Calculated properties

In₅Ga₂As₃P₄ (R3m) was studied in r²SCAN, where its mh* (harmonic average over directions) equals 0.129 m0.